First-principles data

Formula  Symmetry  Functional  Remark  Result
Ba2 O6 Pb1 Zr1  P4/mmm  PBEsol  doubtful  directional harmonic mean hole mass ⟨1/mh*⟩⁻¹ 0.837 m0
Cd1 Hg1 I4  C2/m  PBE+D3(BJ)  doubtful  average electronic part of the relative permittivity 6.118; mean long-wavelength refractive index 2.474
Ag1 Ge1 K1 S3  P21  PET-MAD-S 1.6 (machine-learned potential)  without LO-TO splitting  highest Γ-point phonon frequency 419 cm-1
Co1 Fe1 P1  Pnma  PBEsol  -  magnetization M 0.65 Bohr magnetons per atom